DFT results

Crystal	Space group	Case	Method	Remark	Result
Mo2V2S3Se5	Pm, #6	substitutional Cr on the Mo site (next to 4 S and 2 Se), 1 out of 4	r2SCAN+rVV10	-	unit-cell edge length a 5.658 angstrom; unit-cell edge length b 3.258 angstrom; c 12.60 angstrom; average nearest-neighbor distance at the 6-coordinate dopant site 2.408 angstrom; ΔV_atom/V_atom 0.300 %
Mn3Fe2Co2	R3m	(11-20) surface, 4.8 Å film	r²SCAN	doubtful: it includes the strain energy of another functional's geometry	specific surface energy 1.41 J m-2
Na2Li3RuO4	C2, #5	-	GGA-PBEsol	-	hole eff. mass (directional harmonic avg.) 2.200 m₀; largest atomic spin magnetic moment 2.114 Bohr magnetons; ΔE_mix vs. C2/m Li5RuO4 and C2/m Na5RuO4 42.27 meV per atom
B4AlSb2PAs2	Imm2, #44	-	BEEF-vdW	-	effective mass of electrons 0.31 m₀
Co2NiTe6	P-31m, #162	atomically thin sheet, layer count 1	DFT-LDA	doubtful: the k-mesh, or the interpolation on it, may be too coarse	density of electronic states g(E) within roughly 0.2 eV on either side of the Fermi level 0.428 states/eV per atom
Ca3Cu2Al7	C2/m, #12	(100) facet, t_film = 4.5 Å	r²SCAN	-	average nearest-neighbour interatomic distance 2.664 angstrom; slab thickness between the outermost nuclei 3.106 angstrom; min. internuclear distance 2.429 angstrom
ScTaCo2Bi2	Pmn21, #31	(010) facet, t_film = 8.6 Å	HSE	-	calculated Eg^dir 0.556 eV
IrAl3	P63/mmc, #194	substitutional Pd on the Ir site, 12.5% Pd substitution	GGA-PBEsol	-	density of electronic states g(E) within roughly 0.4 eV on either side of the Fermi level 0.255 states/eV per atom
Hf4S	P2/c, #13	-	r²SCAN	-	unit-cell edge length a 5.518 angstrom; unit-cell edge length b 6.613 angstrom; c 5.761 angstrom; crystal density 11.79 g/cm³; average nearest-neighbour interatomic distance 2.500 angstrom; interaxial angle β in the conventional cell 90.22 deg
FeCo6Pd	P3m1	(11-20) surface, 3.8 Å film	HSE12	-	largest atomic spin magnetic moment 3.240 Bohr magnetons
Ru5Rh	Cm, #8	(010) facet, t_film = 8.1 Å	r²SCAN	-	density of electronic states g(E) within roughly 0.2 eV on either side of the Fermi level 1.415 states/eV per atom
CuZnBi	F-43m, #216	(110) facet, t_film = 8.7 Å	HSE	doubtful	workfunction 3.79 eV